{"formula": "As1 Ni2 O8 P1", "sg": "Imm2", "xc": "LDA", "remark": "doubtful: it includes the strain energy of another functional's geometry", "formation energy from the elements [eV per atom]": -1.47}